Computed values

| formula | functional | remark | harmonic-oscillator adsorption free energy at 10 Pa, 200 °C [eV] | harmonic-oscillator adsorption free energy at 10 Pa, 300 °C [eV] | harmonic-oscillator adsorption free energy at 10 Pa, 400 °C [eV] |
|---|---|---|---|---|---|
| TiCpCl3 adsorbed on Si/Ti-terminated Ti5Si3(0001) | rev-vdW-DF2 | this method missed its lab check on binding energies; the program warned about an electronic state | -1.12 | -0.83 | -0.55 |